Simulation summary

| Formula | Symmetry | Case | Functional | Result |
|---|---|---|---|---|
| CrRbS$_2$ | No. 160 | +2% (10-10) biaxial strain, out-of-plane dimension fixed | r2SCAN | maximum site-projected spin moment 3.009 μ_B; E$_{strained}$ − E$_{unstrained}$ 7.425 meV atom⁻¹; mean in-plane stress σ$_∥$ (positive = tensile) 2.623 GPa |
| MnZnF$_6$ | No. 148 | fixed ZnIrF$_6$ cell | WC | maximum site-projected spin moment 2.662 μ_B |
| V$_2$WTaS$_8$ | No. 25 | - | HSEsol | maximum site-projected spin moment 1.412 μ_B |
| MnRb$_2$CsO$_4$ | No. 82 | fixed CsRb$_2$ReO$_4$ cell | HLE17 | maximum site-projected spin moment 1.772 μ_B |